First-principles data

nickelic oxide [R-3c] / r2SCAN / magnetic moment: 0.40 μ_B/atom
Os2Al2Si [P4/nmm] / r2SCAN / magnetic moment: 0.00 μ_B/atom
LiBaLaWO6 [P21] / HSE06 / magnetic moment: 0.00 μ_B/atom
NiAg27In4 [Pm-3m] / r2SCAN / magnetic moment: 0.00 μ_B/atom
K2Ag3In [Pmma] / r2SCAN / magnetic moment: 0.00 μ_B/atom
KHf2Au3Ga3 [P-6m2] / r²SCAN+rVV10 / magnetic moment: 0.00 μ_B/atom
Pt8Sn [P-31m] / r2SCAN / magnetic moment: 0.00 μ_B/atom
ScPd2 [P6_222] / r²SCAN+rVV10 / magnetic moment: 0.00 μ_B/atom